LDA predicts that monolayer NbOCl2 in the NbOI2 structure (-4% equibiaxial strain, relaxation seeded with a polar structure) (remark: not checked against measurements; it has no polar well) has a lattice constant along the metal-oxygen chain axis of 3.668 Å, a lattice constant along the halogen-bridged axis of 6.327 Å, a thickness between its outer atomic planes of 3.89 Å, a metal dimerization (long minus short metal-metal distance across the halogen bridges) of 0.637 Å, a 2D stress along the metal-oxygen chain axis (positive if tensile) of -7.57 N/m and a 2D stress along the halogen-bridged axis (positive if tensile) of -2.90 N/m.
r2SCAN gives monolayer NbOBr2 in the NbOI2 structure (-2% equibiaxial strain, relaxation seeded with a polar structure) (remark: not checked against measurements; it has no polar well) a lattice constant along the metal-oxygen chain axis of 3.808 Å, a lattice constant along the halogen-bridged axis of 6.892 Å, a thickness between its outer atomic planes of 4.24 Å, a metal dimerization (long minus short metal-metal distance across the halogen bridges) of 0.956 Å, a 2D stress along the metal-oxygen chain axis (positive if tensile) of -2.58 N/m and a 2D stress along the halogen-bridged axis (positive if tensile) of -1.61 N/m.